Calculated properties

## ZrNbGa4 (Pmc21)
DFT (r2SCAN) results
E_form: -0.49 eV atom⁻¹

## Sc6Rh16Si7 (Fm-3m, No. 225)
DFT (r2SCAN) results
total magnetic moment per atom: 0.00 Bohr magnetons per atom

## HfFe (Pm-3m, No. 221)
DFT (r2SCAN) results
theoretical band gap: 0.00 eV

## Fe5Co6Ga (Immm, No. 71)
DFT (r2SCAN) results
density: 8.47 g/cm3
decomposition energy (negative if stable): 0 meV/atom
atomisation energy per atom: 4.78 eV atom⁻¹
DOS at the Fermi level: 0.18 per eV per atom

## CaLa2O3(CO3) (P-62m, No. 189)
DFT (r2SCAN) results
volume per atom: 14.9 A^3/atom

## Fe7Co4Ga(1-20) surface (P-1, No. 2)
DFT (r2SCAN) results
E_vac − EF: 4.80 eV

## Cd4ZnBe3S8 (Pc, No. 7)
r2SCAN+rVV10 results
volume per atom: 19.6 A^3/atom

## YNi3P3 (I4/mmm, No. 139)
DFT (PBEsol) results
bulk modulus B0: 147 GPa

## Ti2Ga2Al5 (I4/mmm, No. 139)
DFT (r2SCAN) results
density: 4.30 g/cm3
decomposition energy (negative if stable): 23 meV/atom
atomisation energy per atom: 4.04 eV atom⁻¹
DOS at the Fermi level: 0.39 per eV per atom

## NaScSnO4 (Pmc21, No. 26)
DFT-LDA results
E_form: -2.67 eV atom⁻¹

## BaPb2F6 (I4/mmm)
r2SCAN+U results
total magnetic moment per atom: 0.00 Bohr magnetons per atom

## CdGeAs2 (Pna21, No. 33)
hybrid DFT (HSE06) results
theoretical Eg (direct): 0.58 eV
theoretical band-gap energy (incl. SOC): 0.51 eV
experiment: CdGeAs2 (I-42d): band gap = 0.53 eV; CdGeAs2 (chalcopyrite, I-42d): band gap = 0.55 eV

## Ni5Al4Se12 (P2/m, No. 10)
r2SCAN+rVV10 results
volume per atom: 20.5 A^3/atom

## Zr3Co (Pnma), interstitial N
DFT (r2SCAN) results
remark: in a cell of 16 atoms
binding energy of a single interstitial N atom: 4.13 eV
effective volume of one added nitrogen atom: 2.0 Å3

## BaFe2As2(001) surface (I4/mmm, No. 139), slab: large
DFT (r2SCAN) results
DFT-r2SCAN adsorption energy of atomic hydrogen: 0.34 eV
r²SCAN adsorption energy of CO: -0.54 eV
difference in adsorption energy (H minus CO) at the r2SCAN level: 0.88 eV

## ordered Cd0.75Zn0.25O (Pmn21, No. 31)
DFT (r2SCAN) results
G: 21 GPa
modulus of elasticity: 59 GPa

## Na2Pd3Pt3GeSi3 (Pm, No. 6)
DFT (r2SCAN) results
E_form: -0.65 eV atom⁻¹

## Li6Gd2UN6 (P-31m, No. 162)
DFT (r2SCAN) results
remark: the magnetic order is undecided
largest atomic magnetic moment: 6.89 μ_B
μ_0M_s: 0.00 T
energy of the lowest non-ferromagnetic order relative to the ferromagnetic state: 0.0 meV per magnetic atom

## LaCrB4(100) surface (Pbam, No. 55)
DFT (r2SCAN) results
surface formation energy: 2.23 J/m²

## KCuSe (P63/mmc, No. 194)
r2SCAN+rVV10 results
G: 27 GPa
modulus of elasticity: 67 GPa

## Co5Ga (P4/mmm)
DFT (r2SCAN) results
volume per atom: 11.3 A^3/atom

## Ca2Cd2P2Se (R-3m, No. 166)
DFT (r2SCAN) results
G: 37 GPa
modulus of elasticity: 92 GPa

## Na3SeS2 (P321, No. 150)
r2SCAN+rVV10 results
total magnetic moment per atom: 0.00 Bohr magnetons per atom

## Ba4AgHgGeSb(201) surface (P4/mmm, No. 123)
DFT (r2SCAN) results
surface formation energy: 0.49 J/m²

## K3TlTiO2F4 (I4mm, No. 107)
DFT (r2SCAN) results
r2SCAN electronic dielectric constant: 3.36

## PrIrSi (P4/nmm, No. 129)
DFT (r2SCAN) results
E_form: -1.00 eV atom⁻¹

## Ti3SnO (Cmcm, No. 63)
DFT (r2SCAN) results
volume per atom: 14.8 A^3/atom

## Zr5Hg4C2N2 (R-3m)
DFT (r2SCAN) results
E_form: -0.99 eV atom⁻¹

## CsTa3TeSe2S3 (Amm2, No. 38)
DFT (r2SCAN) results
theoretical band gap: 0.00 eV

## BiGaF8 (P-1)
HSE06+D3 results
theoretical Eg (direct): 5.08 eV
theoretical band-gap energy (incl. SOC): 5.11 eV
density: 5.01 g/cm3
decomposition energy (negative if stable): 5 meV/atom

## pyrochlore Cd2Sb2O7, ion: Cu, by: interstitial, directions: 1
a search for hops corrected in HSE06 (with a learned potential, which alone relaxed some or all structures) results
copper interstitial migration energy along the most favorable pathway (HSE06): 2.44 eV

## Co4GeSi7 (P-43m), dilute P solute
DFT (r2SCAN) results
P solution enthalpy: -0.74 eV
P solution enthalpy at saturation: -0.30 eV
ΔV per P atom: -3.9 Å3
heat of solution at saturation minus that from the element: 0.44 eV